Simulation summary

## Si5Ge2Sn3 in Imm2, As replacing Ge (next to 4 Sn), sublattice concentration 1/6
HSE06 results
computed largest energy gap near the Fermi level: 0.540 eV
computed energy gap between occupied and unoccupied states: 0.000 eV